DFT results

Task: estimate the DFT (r2SCAN) result for a Fe_Ga-Nᵢ pair in hexagonal GaN (charge 0, Cs symmetry, local vibrational mode: the 2nd highest of 4, mainly a stretch of Fe-N).
Answer: share of the mode's kinetic energy (on the defect's N) 0.74, share of the mode's kinetic energy (on an N 1.32 Å from the defect's N) 0.13, share of the mode's kinetic energy (on a Fe 1.76 Å from the defect's N) 0.09 and angle of the motion from the c axis (for the defect's N) 52 degrees

Task: estimate the DFT (r2SCAN) result for a La_Zr-Hᵢ pair in ordered Hf₀.₅Zr₀.₅O₂ (Pc) (polar orthorhombic phase, Hf and Zr in alternate (001) planes, charge -2, C1 symmetry, local vibrational mode: the 3rd highest of 3).
Answer: share of the mode's kinetic energy (on the defect's H) 0.93 and share of the mode's kinetic energy (on an O 2.21 Å from the defect's H) 0.03